First-principles data

compound; space group; theory; remark; direction-averaged hole mass mh (harmonic mean) [m_0]
ZrSiO4; P21/c, No. 14; r2SCAN; doubtful; 2.252